Task: estimate the r²SCAN result for KMnCr$_{2}$S$_{5}$ in C2/m.
Answer: formation energy per atom -1.09 eV per atom

Task: estimate the r2SCAN+U result for Fe$_{6}$O$_{7}$F in Cm.
Answer: formation energy per atom -1.70 eV per atom

Q: What does r²SCAN give for BaZrSe$_{3}$ in Pnma?
A: The formation energy per atom is -1.93 eV per atom.

Q: What does r²SCAN give for Rh$_{3}$CuGa$_{2}$ in P$\bar{3}$m1?
A: The formation energy per atom is -0.56 eV per atom.

Q: What does r²SCAN give for LuHf2TaO8 in P1?
A: The formation energy per atom is -3.63 eV per atom.

Q: What does r²SCAN give for Fe$_{3}$As in Pm$\bar{3}$m?
A: The formation energy per atom is -0.05 eV per atom.

Task: estimate the r2SCAN+U+rVV10 result for CuMnBr4 in P2/c.
Answer: formation energy per atom -0.77 eV per atom

Q: What does r2SCAN+rVV10 give for Li2PdI6 in No. 162?
A: The formation energy per atom is -0.68 eV per atom.

Q: What does HSE give for CaBe(OH)$_{4}$ in I222?
A: The formation energy per atom is -1.81 eV per atom.

Q: What does r²SCAN give for MnAs$_{2}$ in P2$_{1}$/c?
A: The formation energy per atom is -0.25 eV per atom.

Task: estimate the r2SCAN+rVV10 result for Gd(NO$_{3}$)(OH)$_{2}$ in P2$_{1}$.
Answer: formation energy per atom -1.66 eV per atom

Task: estimate the r²SCAN result for LiH2PO4 in Fdd2.
Answer: formation energy per atom -1.89 eV per atom
Measurements on LiH2PO4 (Pna21) find a formation enthalpy of -1586.6 kJ/mol (298 K).

Q: What does HSE give for CsMgSF in Cmcm?
A: The formation energy per atom is -2.19 eV per atom.

Q: What does r²SCAN give for CdC$_{2}$O$_{4}$ in P2$_{1}$/c?
A: The formation energy per atom is -1.28 eV per atom.

Q: What does r2SCAN+U give for LiCo3O4 in P-3m1?
A: The formation energy per atom is -1.39 eV per atom.

Task: estimate the GGA-PBEsol result for Mg3Be2Zr2N6 in R-3m.
Answer: formation energy per atom -1.31 eV per atom

Task: estimate the r2SCAN+U result for TlFeCrO5 in Ima2.
Answer: formation energy per atom -1.50 eV per atom

Q: What does GGA-PBE give for CsCrON in Imma?
A: The formation energy per atom is -1.06 eV per atom.

Task: estimate the r2SCAN+U+rVV10 result for MnMoI$_{6}$ in P312.
Answer: formation energy per atom -0.51 eV per atom

Q: What does r²SCAN give for SrNi$_{2}$P$_{4}$ in I4/mmm?
A: The formation energy per atom is -0.73 eV per atom.

Q: What does r2SCAN+rVV10 give for LaMnSnH in P4/nmm?
A: The formation energy per atom is -0.69 eV per atom.

Q: What does r2SCAN+rVV10 give for Cs7Au5O2 in Immm?
A: The formation energy per atom is -0.69 eV per atom.

Task: estimate the r²SCAN result for Sr$_{3}$Ni$_{2}$O$_{5}$F$_{2}$ in I4/mmm.
Answer: formation energy per atom -2.52 eV per atom

Task: estimate the r²SCAN result for Ru$_{7}$B$_{3}$ in P6$_{3}$mc.
Answer: formation energy per atom -0.14 eV per atom

Q: What does GGA-PBE give for RbNbF$_{6}$ in P4$_{2}$/mmc?
A: The formation energy per atom is -3.14 eV per atom.

Task: estimate the r2SCAN0 result for matlockite-type SrClF in P4/nmm.
Answer: formation energy per atom -3.67 eV per atom

Task: estimate the r2SCAN+U result for CsCo$_{2}$F$_{7}$ in Pmma.
Answer: formation energy per atom -2.36 eV per atom

Task: estimate the r²SCAN result for KCd$_{2}$IO$_{6}$ in R3.
Answer: formation energy per atom -1.05 eV per atom

Q: What does r²SCAN give for AgPbI$_{3}$ in C2/m?
A: The formation energy per atom is -0.56 eV per atom.

Q: What does r²SCAN give for cubic Zn(CN)$_{2}$ in P$\bar{4}$3m?
A: The formation energy per atom is 0.17 eV per atom.
Experiment gives Zn(CN)2 (phase not stated) a formation enthalpy of 22.9 kcal/mol (single crystal, 298.15 K).

Task: estimate the r2SCAN+U result for NaZnNiF$_{6}$ in P1.
Answer: formation energy per atom -2.36 eV per atom

Q: What does r2SCAN+rVV10 give for FeNi2Pt in P42/mmc?
A: The formation energy per atom is -0.23 eV per atom.